DFT results

corundum-type chromium(III) oxide, (10-10) in-plane biaxial strain of +1%
functional: r2SCAN meta-GGA
remark: doubtful
harmonic average of the effective mass of holes over crystal directions: 2.900 m_0

PbB2GeO6 (space group #148)
functional: DFT (PBEsol)
remark: doubtful
harmonic average of the effective mass of holes over crystal directions: 1.685 m_0

In3GaAl2P6 (space group #156), +3.38% shear, axes [11-20] and [0001]
functional: DFT (PBEsol)
harmonic average of the effective mass of holes over crystal directions: 0.294 m_0
strain-induced change in total energy: 2.728 meV atom⁻¹
tangential stress: 1.135 GPa

Sn2GeSi3N8 (space group #6), (001) in-plane biaxial strain of -1%
functional: DFT (PBEsol)
remark: doubtful
harmonic average of the effective mass of holes over crystal directions: 6.748 m_0

ordered Ge0.3Si0.7 (space group #160)
functional: DFT (PBEsol)
remark: doubtful: the gap is so narrow that the bands may be inverted
harmonic average of the effective mass of holes over crystal directions: 0.164 m_0

ordered Hf0.5Ti0.5O2 (space group #8), (010) in-plane biaxial strain of +2%
functional: r2SCAN meta-GGA
remark: doubtful
harmonic average of the effective mass of holes over crystal directions: 4.526 m_0

antifluorite dimagnesium carbide
functional: DFT-LDA
remark: doubtful
harmonic average of the effective mass of holes over crystal directions: 0.388 m_0

HfZr2TiO8 (space group #111)
functional: DFT (PBEsol)
remark: doubtful
harmonic average of the effective mass of holes over crystal directions: 2.281 m_0

YSc2InN4 (space group I4/mmm), +6.75% shear strain between [110] and [001]
functional: r2SCAN meta-GGA
remark: doubtful: two programs disagree under PBEsol
harmonic average of the effective mass of holes over crystal directions: 0.411 m_0

sodium tetrafluoroaurate (space group #140)
functional: PBE+D3(BJ)
remark: doubtful
harmonic average of the effective mass of holes over crystal directions: 2.269 m_0

AgS (space group #62)
functional: DFT (PBE)
harmonic average of the effective mass of holes over crystal directions: 2.432 m_0

ordered WS0.75Se1.25 (space group #156), +2.25% strain along [0001], no Poisson relaxation
functional: GFN1-xTB (tight binding)
remark: doubtful: it relaxed to a cell whose proportions differ from the given one's by over 8%
harmonic average of the effective mass of holes over crystal directions: 0.851 m_0
strain-induced change in total energy: 2.018 meV atom⁻¹
tension-positive uniaxial stress: 1.482 GPa